{"compound": "Au3Sn2Sb2", "space_group": "C2/m, monoclinic", "method": "r²SCAN+rVV10", "remark": "metallic, and in good metals electrons carry most of the heat", "K/μ": 3.86, "vl [km/s]": 3.21, "sound velocity vT (shear mode) [km/s]": 1.41, "average acoustic velocity [km/s]": 1.59, "T_Debye [K]": 164, "theoretical minimum κL [W/m·K]": 0.40}
{"compound": "InVO4", "space_group": "Cmcm, orthorhombic", "method": "r²SCAN", "K/μ": 1.94, "vl [km/s]": 5.61, "sound velocity vT (shear mode) [km/s]": 3.10, "average acoustic velocity [km/s]": 3.46, "T_Debye [K]": 432, "theoretical minimum κL [W/m·K]": 1.2}
{"compound": "ScHf4TaGe4", "space_group": "P4/m, tetragonal", "method": "r²SCAN", "remark": "metallic, and in good metals electrons carry most of the heat", "K/μ": 1.59, "vl [km/s]": 4.86, "sound velocity vT (shear mode) [km/s]": 2.84, "average acoustic velocity [km/s]": 3.15, "T_Debye [K]": 355, "theoretical minimum κL [W/m·K]": 0.84}
{"compound": "CdZn(SeCN)4", "space_group": "I-4, tetragonal", "method": "r²SCAN", "K/μ": 2.26, "vl [km/s]": 2.18, "sound velocity vT (shear mode) [km/s]": 1.15, "average acoustic velocity [km/s]": 1.28, "T_Debye [K]": 136, "theoretical minimum κL [W/m·K]": 0.32}